First-principles data

[r2SCAN+rVV10//rev-vdW-DF2] reaction Ir(CH2CHCHCH2)(Cp)* → Ir(CH2CHCHCH2)* + (Cp)* on Ir(111) precovered with 5.6 CO per nm², cell cross-section 1.61 nm^2 (remark: the same calculation in rev-vdW-DF2 missed its lab check on clean surfaces' barriers; the saddle is mainly another motion than the bond's breaking; the clean surface's value is doubtful): difference in gas-referenced transition-state energy between the covered and clean surfaces (covered − clean) = 0.18 eV